Computed values

When Ga2O3 (C2/m) is measured, the band gap is 4.9 eV (direct). At the M08-HX level, δ-gallia shows a calculated bandgap of 7.9 eV.

According to HISS+SOC, TaPd2Al in P4/mmm (-1% biaxial strain in the (001) plane) has a calculated bandgap of 0.0 eV.